[r2SCAN+rVV10] shorted capacitor of tetragonal (P4mm) BaTiO3 (001) on SrO-ended SrRuO3(001) and under TiN(001), 17 cation planes thick, ending in TiO2, cubic perovskite SrRuO3 and rock-salt TiN strained to fit the film, abrupt single-domain model, polarized away from the top interface, planes counted from the interface that the polarization points away from (remark: not checked against measurements; the top electrode is strained by up to 6.1%): layer-resolved out-of-plane cation–anion polar shift (cation layer 1) = 0.14 Å, layer-resolved out-of-plane cation–anion polar shift (cation layer 2) = 0.12 Å, layer-resolved out-of-plane cation–anion polar shift (cation layer 3) = 0.14 Å, layer-resolved out-of-plane cation–anion polar shift (cation layer 4) = 0.13 Å, layer-resolved out-of-plane cation–anion polar shift (cation layer 5) = 0.14 Å, layer-resolved out-of-plane cation–anion polar shift (cation layer 6) = 0.13 Å
[r2SCAN+rVV10] a shorted capacitor of wurtzite Al0.67Sc0.33N (0001) between Ti-ended TiN(111) electrodes, 8 cation planes thick, ordered alloy with zigzag chains of the rarer cation, rock-salt TiN strained to fit the film, abrupt single-domain model, polarized from bottom to top, with one N moved from the film's outermost layer into the electrode at the top interface, one per 55 Å², neutral cell, planes counted from the interface that the polarization points away from (remark: not checked against measurements; the electrode is strained by up to 5.6%): layer-resolved out-of-plane cation–anion polar shift (cation layer 1) = 0.62 Å, layer-resolved out-of-plane cation–anion polar shift (cation layer 2) = 0.51 Å, layer-resolved out-of-plane cation–anion polar shift (cation layer 3) = 0.52 Å, layer-resolved out-of-plane cation–anion polar shift (cation layer 4) = 0.52 Å, layer-resolved out-of-plane cation–anion polar shift (cation layer 5) = 0.53 Å, layer-resolved out-of-plane cation–anion polar shift (cation layer 6) = 0.52 Å